Calculated properties

Ni2AuSi (P4/mmm)
functional: SCAN
formation enthalpy: -0.19 eV per atom

CaSnTe2 (R-3m)
functional: r2SCAN meta-GGA
harmonic mean of the directional hole effective masses: 0.242 m_e